{"formula": "isolated ZnO(0001) slab of 7 cation planes built from the P6_3mc wurtzite phase", "case": "2×2 supercell, 2 OH⁻ added on the face P points toward and 2 H⁺ on the opposite face, 1 substitutional Mg_Zn per 36 Å² in the middle layers", "xc": "r2SCAN+rVV10", "remark": "not checked against measurements; sensitive to the arrangement of H; the k-mesh can miss a band edge", "ionization energy at the positive polar face [eV]": 4.26, "ionization energy (IE) at the face with negative polarization charge [eV]": 4.65, "depth of the conduction band minimum below the vacuum level of the positive polar face [eV]": 2.98, "P− surface electron affinity [eV]": 3.38, "calculated band-gap energy (counting any surface states) [eV]": 1.27}
{"formula": "a-Ga-Zn-O (cation ratio Ga:Zn = 5:1)", "case": "O atom (bonded to 2 Ga and 1 Zn; 3.67 Å from the defect) at an O vacancy (charge +2; the missing O was bonded to 4 Ga; nearest metals Ga at 2.0 Å, Ga at 2.1 Å, Ga at 2.3 Å, Ga at 2.4 Å and Ga at 3.6 Å)", "xc": "DFT (r2SCAN)", "remark": "not checked against measurements; a learned potential made the glass; without the cell's charged background, about 0.2 eV higher per unit of positive charge; with the core hole its sign may differ", "initial-state O 1s core-level shift (CLS) from the mean O binding energy in the defect-free film [eV]": 0.39, "O 1s binding energy shift in the initial-state approximation, relative to the same atom without the defect [eV]": -0.01}
{"formula": "Cl-covered Si0.5Ge0.5(100) surface (2×1, 1 Cl on each dimer atom)", "case": "etch step (*Si)2SiCl2 + HCl(g) → (*Si)SiCl3 + *SiH (HCl breaking the Si-Si back bond; once the site has reacted with 1 Cl2), initial d(Si–Cl) = 2.04 and 2.06 Å, d(Si–Si) = 2.33 and 2.33 Å at the reacting Si, 2.33 Å bond cleaved, 1.22 nm² supercell", "xc": "transition-state theory on HSE06-D3(BJ)//r2SCAN+rVV10", "remark": "r2SCAN+rVV10 missed its lab check on barriers; includes the strain of a crowded layer; one random arrangement of the alloy", "log₁₀ of the barrier-crossing rate (s⁻¹ per free site) from the gas phase at 25 °C and 1 Torr": -25.5, "log₁₀ of the barrier-crossing rate (s⁻¹ per free site) from the gas phase at 250 °C and 1 Torr": -13.5, "log₁₀ of the barrier-crossing rate (s⁻¹ per free site) from the gas phase at 600 °C and 1 Torr": -7.0, "log10 of the rate constant in s⁻¹ for reaction from the adsorbed state at 25 °C": -19.3, "log10 of the rate constant in s⁻¹ for reaction from the adsorbed state at 250 °C": -6.4}
{"formula": "α-AlF3(01-12), five-coordinated site", "case": "ligand transfer F* + HCl → Cl* + HF, which hands Cl to a top Al atom (originally bonded to 5 F), 1.92 nm² supercell", "xc": "RPBE//r2SCAN+rVV10", "remark": "not checked against measurements; the ligand ends on another atom", "reaction energy from the separated reactants to the separated products [eV]": 0.42}
{"formula": "YF3(010)", "case": "reaction YI* + F* + SiI4(g) → YI2* + SiFI3(g) at a top Y atom (originally bonded to 8 F), 1.66 nm² cell", "xc": "rev-vdW-DF2//r2SCAN+rVV10", "remark": "not checked against measurements", "ligand-uptake reaction energy [eV]": -0.22}
{"formula": "the reaction SiHCH3* → SiCH3* + H* on Si/Ti-terminated C54-TiSi2(131) (axes a < b < c)", "xc": "RPBE//rev-vdW-DF2", "remark": "not checked against measurements", "ΔE of reaction with adsorbates at infinite separation [eV]": 0.09}
{"formula": "gallium dangling bond back-bonded to three nitrogen atoms near the interface of SiO2 on polar Al0.25Ga0.75N faces", "case": "0.6 Å into the Al0.25Ga0.75N from interface 1, the metal face, (0001), of Al0.25Ga0.75N against SiO2, total charge 0, reaction: among the atoms of Ga• + NH3, a step that breaks N-H and forms Ga-H", "xc": "r2SCAN+rVV10", "remark": "one path at one site in one model; not checked against measurements", "reaction energy [eV]": 1.27}
{"formula": "diamond (C)", "case": "defect pair of an As substitutional and a N substitutional, charge +1, spin 1/2, about Cs symmetry, nucleus: C with 4 C at 1.53 to 1.55 Å, 2.34 Å from the atom with the most spin", "xc": "r2SCAN on HSE06 geometries", "remark": "in a test radical the isotropic part was over 25% off the all-electron value", "isotropic HFCC for ¹³C [MHz]": 26.6, "axial component b of the carbon-13 hyperfine tensor (A∥ = a + 2b) [MHz]": 2.45}
{"formula": "a-In-Zn-O (cation ratio In:Zn = 1:2)", "case": "O atom (neighbours Zn at 1.92 Å (which has 4 O), Zn at 1.95 Å (4 O), In at 2.09 Å (6 O); 3.96 Å from the defect) at an O vacancy (charge 0; the missing O was bonded to 2 In and 2 Zn; nearest metals In at 1.5 Å, Zn at 1.9 Å, In at 2.6 Å, Zn at 3.0 Å and Zn at 3.0 Å), 1 eV line broadening, absolute energy scale set by the measured peak of ZnO", "xc": "r2SCAN with a full core hole", "remark": "not checked against measurements; a learned potential made the glass", "O K-edge XAS peak cross-section (1st of 3 peaks) [Mb]": 0.92, "peak absorption cross section at the oxygen K edge (2nd peak out of 3) [Mb]": 0.69, "O K-edge NEXAFS cross section at the 3rd of 3 maxima [Mb]": 0.47}
{"formula": "the reaction Rh(Me-amd)(CO)2* → Rh(CO)2* + Me-amd* on Rh(111) precovered with 5.1 C2H5 per nm²", "case": "1.57 nm² cell, Me-amd: N,N'-dimethylacetamidinate", "xc": "harmonic transition-state theory on rev-vdW-DF2", "remark": "this method missed its lab check on clean surfaces' barriers; a ligand is bound by another atom than usual; no saddle, and the path may rise further; may be too fast, as any rise to the separated fragments isn't counted", "log10(k_f/s⁻¹) at 200 °C": -3.1, "log10(k_f/s⁻¹) at 300 °C": -0.5, "log10(k_f/s⁻¹) at 400 °C": 1.3}
{"formula": "amorphous In-Ga oxide (In:Ga = 1:5)", "case": "Ga atom (bonded to 5 O; 3.92 Å from the defect) at an O vacancy (charge 0; the missing O was bonded to 1 In and 2 Ga; nearest metals Ga at 1.4 Å, In at 1.7 Å, Ga at 2.6 Å, Ga at 3.5 Å and Ga at 3.5 Å)", "xc": "DFT (r2SCAN)", "remark": "not checked against measurements; a learned potential made the glass; includes a lasting rearrangement of the glass; with the core hole its sign may differ", "initial-state Ga 1s core-level shift (CLS) from the mean Ga binding energy in the defect-free film [eV]": 0.01, "Ga 1s binding energy shift in the initial-state approximation, relative to the same atom without the defect [eV]": -0.01}
{"formula": "RhAl", "sg": "Pm-3m", "case": "V migration by the vacancy mechanism, on Al's site, paired with a vacancy of Al", "xc": "optB86b-vdW on r2SCAN geometries", "remark": "not checked against measurements", "vacancy–solute binding energy, positive for attraction [eV]": 0.03}
{"formula": "AlMe2(OiPr) adsorbed on GaN(0001), with OH on three in four of the top Ga atoms and H2O on the rest", "case": "intact molecule, surface coverage 0.95 nm^-2", "xc": "rev-vdW-DF2//r2SCAN+rVV10", "remark": "not checked against measurements; the slab has an unscreened polarization field; counts from the monomer, though the vapour can be largely dimers; the surface is metastable, as it has a lower form; at best metastable, as a reacted form is lower in r2SCAN+rVV10", "adsorption energy E_ads (negative = exothermic) [eV]": -1.87}
{"formula": "Pt interstitial in a-HfO2", "case": "charge state +4, E_F at midgap, averaged over the lowest-energy site of each cell", "xc": "DD-PBE0 on r2SCAN geometries", "remark": "not checked against measurements; a learned potential made the glass; the glass settled further in some cells", "dissolution energy with respect to a free Pt atom [eV]": 0.31}
{"formula": "Ru(dmbd)(CO)3 adsorbed on Ru(0001) precovered with 7.5 CO per nm²", "case": "1.59 nm² cell, dmbd: 2,3-dimethylbutadiene", "xc": "rev-vdW-DF2", "remark": "this method missed its lab check on clean surfaces; a ligand is bound by another atom than usual; an adsorbed state may be short-lived", "change in adsorption energy relative to the clean surface (positive = weaker binding) [eV]": 0.45}
{"formula": "the first intermediate in the aqueous cleavage of the Si-C bond of SiF3-CH2F (a cluster model of a low-k film, as made or after a plasma) by F⁻", "case": "3 further explicit waters, etchant at 1 mol/L, associative path; at this point: adduct", "xc": "ωB97M-V/SMD//B3LYP-D4", "WBI(Si–C_leaving)": 0.73, "net atomic charge of the silicon centre from intrinsic atomic orbitals [e]": 1.95, "charge of the departing C atom in the intrinsic atomic orbital basis [e]": -0.40}